ZnGaInO4 (space group P2/m, No. 10), complex formed by substitutional Li on the Zn site and a Ga-on-Zn antisite, Ga and Zn ordered in rows, charge 0, atom: Li with 5 O at 1.93 to 2.46 Å, part of the defect
functional: PBEsol ΔSCF on r2SCAN geometries
remark: such values missed their lab check, which had only other elements
Li 1s core-level shift with respect to Li_Zn in the -1 charge state: 0.39 eV